First-principles data

r²SCAN+rVV10 run on monoclinic BiSbTe3 (P2/m), W interstitial defect, alloy with ordered site occupancies finished: Q_Bader(W), q = +3 = 0.85 e, Q_Bader(W), q = +2 = 0.79 e, Q_Bader(W), q = 0 = 0.52 e